Ag3 Mg4 Rh2 (P-3m1), (10-10) face, 7.7-Å-thick slab | r2SCAN+rVV10 | N(E) within ~0.2 eV of E_F: 0.417 states/eV per atom
Cr1 Cu1 S2 (R3m), (11-20) face, 3.5-Å-thick slab | AM05 | maximum local spin moment: 3.011 μB
Sn1 V1 W1 (I4/mmm), (110) face, 6.7-Å-thick slab | WC | vacuum work function: 4.49 eV
As1 Pt1 Sb1 (P2_1/c), (010) face, 9.4-Å-thick slab | BEEF-vdW | N(E) within ~0.2 eV of E_F: 0.472 states/eV per atom
Cu2ZrSTe2 (C2/m) | r2SCAN+SOC | m_e*: 1.11 m_0
Ba6 Pd1 Sr2 (Fm-3m), (111) face, 7.2-Å-thick slab | DFT-PBEsol | calculated bandgap: 0.00 eV
Ta5WMo6 (Immm) | DFT-HSE06 | N(E) within ~0.4 eV of E_F: 0.519 states/eV per atom
ordered Hf0.2Zr0.8Zn (P4/mmm), (110) face, 4.6-Å-thick slab | SOGGA | vacuum work function: 3.93 eV
B6 Cr1 V2 (P6/mmm), (10-10) face, 4.4-Å-thick slab | DFT-PBEsol | magnetic moment: 0.00 Bohr magnetons per atom
Cl3 Co1 (P-31m), freestanding sheet, 4-layer | HISS | ionization potential (IP): 8.85 eV
Au1 Cu1 Pd4, film with its surfaces parallel to the (110) planes, around 12 Å in thickness | DFT-HSE06 | N(E) within ~0.2 eV of E_F: 0.566 states/eV per atom
As1 Cd2 Cs1 Rb1 Sb1 (Imm2) | mBEEF | E_mix (ref. CsRbCd2Sb2 and CsRbCd2As2, both P4mm): 9.824 meV per atom